Calculated properties

Formula, System, Method, Remark, Result
OH-terminated amorphous Al2O3 (7.2 OH nm⁻²), "reaction Mo(CO)6 → Mo(CO)5* + CO at a full inhibitor layer of methanethiol (bound by MeSH + OH* → CH3S* + H2O; 4.5 per nm²), 1.11 nm² surface unit cell", optB88-vdW//r2SCAN+rVV10, not checked against measurements; one patch of a glass that a learned potential made; the slab has a lower form, E(adsorbed products) − E(separated reactants) 1.03 eV; energy of the separated products relative to the separated reactants 1.27 eV
the reaction RuOF* → RuF* + O* on Ru(0001) precovered with 3.9 O per nm², 1.02 nm² cell, optB88-vdW//rev-vdW-DF2, this method puts whole depositions too far uphill, reaction energy for separately adsorbed reactants and products -0.19 eV
decomposition of adsorbed MoH(CO)3 to adsorbed MoH(CO)2 and adsorbed CO on the Mo(110) surface, -, optB88-vdW//rev-vdW-DF2, this method puts whole depositions too far uphill, reaction energy for separately adsorbed reactants and products -0.21 eV
the reaction Ni(CH3N(CH3)CH2C(CH3)O)* → Ni* + CH3N(CH3)CH2C(CH3)O* on Al/Ni-terminated NiAl(110), -, rev-vdW-DF2, this method puts whole depositions too far uphill, reaction energy for separately adsorbed reactants and products 0.29 eV
clean Cu(111) surface, "reaction HfCl4 → HfCl3* + Cl* at a full inhibitor layer of benzotriazole (bound by benzotriazole → C6H4N3* + ½ H2; 4.7 per nm²), 1.48 nm² surface unit cell", rev-vdW-DF2//r2SCAN+rVV10, not checked against measurements, E(adsorbed products) − E(separated reactants) 2.31 eV
decomposition of surface-bound CNC(CH3)NC to surface-bound CNC(CH2)NC and H on Rh(111) with 9.9 coadsorbed O atoms per nm², 1.01 nm² surface supercell, rev-vdW-DF2, "not checked against measurements; the layer rearranges into a higher form than its reference, and a lower one may exist; the search may have missed a lower arrangement of the layer", reaction energy for separately adsorbed reactants and products 1.19 eV
"methylated amorphous SiO2 (a model of SiOCH), with 2.8 Si-CH3 and 1.4 OH per nm²", "reaction O-H* + Ru(EtCp)(dmpd) → O-Ru(dmpd)* + EtCpH (Ru(EtCp)(dmpd) = (2,4-dimethylpentadienyl)(ethylcyclopentadienyl)ruthenium), 1.45 nm² cell", optB88-vdW//r2SCAN+rVV10, not checked against measurements; one patch of a glass that a learned potential made; the slab may have a lower form, E(adsorbed products) − E(separated reactants) -0.17 eV; energy of the separated products relative to the separated reactants 1.59 eV; energy of desorption of the volatile product 1.76 eV
amorphous Si3N4 surface with 4.3 NH2 nm⁻² and 4.3 NH nm⁻², "reaction N-H* + MoCl5 → N-MoCl4* + HCl at a full inhibitor layer of trichloro(propyl)silane (bound by Si(nPr)Cl3 + H* → SiC3H7Cl2* + HCl; 2.6 per nm²), less one molecule per cell,, 1.16 nm² surface unit cell", optB88-vdW//r2SCAN+rVV10, not checked against measurements; its edge-sharing tetrahedra may be unusually reactive; one patch of a glass that a learned potential made; the separated products may be too high; the slab has a lower form, energy of the separated products relative to the separated reactants 0.00 eV
clean W(110) surface, "reaction [C2H5O]* + MoCl5 → Cl* + [C2H5O]MoCl4* at a full inhibitor layer of ethanol (bound by EtOH → C2H5O* + ½ H2; 6.7 per nm²), less one molecule per cell,, 1.48 nm² surface unit cell", optB88-vdW//r2SCAN+rVV10, not checked against measurements; the reference layer relaxed to a lower form, E(adsorbed products) − E(separated reactants) -2.87 eV
elementary step CH3NH* → CH3* + NH* on TiN(100) with mixed N/Ti termination, -, r2SCAN+rVV10//rev-vdW-DF2, not checked against measurements, reaction energy for separately adsorbed reactants and products 0.50 eV
CH3CHCH3(a) → CH3CCH3(a) + H(a) step on the C49-TiSi2(021) slab terminated by Si (bulk cell with a < c < b), -, rev-vdW-DF2, not checked against measurements, reaction energy for separately adsorbed reactants and products 0.61 eV
reaction Pt(MeCp)(CH2)(CH3)2* → Pt(MeCp)(CH3)2* + CH2* on Pt(111), -, rev-vdW-DF2, this method puts whole depositions too far uphill, reaction energy for separately adsorbed reactants and products -0.48 eV
the reaction CN* → C* + N* on Si-terminated TaSi2(10-12), -, RPBE//rev-vdW-DF2, not checked against measurements; the surface itself rearranges, reaction energy for separately adsorbed reactants and products -0.41 eV
SiH2OH* → SiH2* + OH* on the Si-terminated (10-11) surface of hexagonal MoSi2, -, RPBE//rev-vdW-DF2, not checked against measurements; the surface itself rearranges, reaction energy for separately adsorbed reactants and products -0.14 eV
Si44N62H26 model of a-SiN:H with 20% hydrogen content, "reaction Si-H + H2 → Si-H + H2 of one molecule with one Si-H bond, at one Si–H bond of length 1.49 Å chosen for a low saddle-point energy, with nearest neighbours 1 H and 3 N for the attacked atom and 1 Si for the leaving atom", r2SCAN+rVV10, "this method missed its lab check on reaction energies; the glass is a bond-switching model; an exchange, so it measures only a rearrangement of the glass", "reaction energy ΔE (from the isolated molecule and bare glass, byproduct released as gas, negative if favorable) 0.00 eV"
the reaction Rh(CH3CH(CH2)CH3)F2* → Rh(CH3CH(CH2)CH3)F* + F* on Al/Rh-terminated RhAl(110), -, RPBE//rev-vdW-DF2, this method puts whole depositions too far uphill, reaction energy for separately adsorbed reactants and products 0.01 eV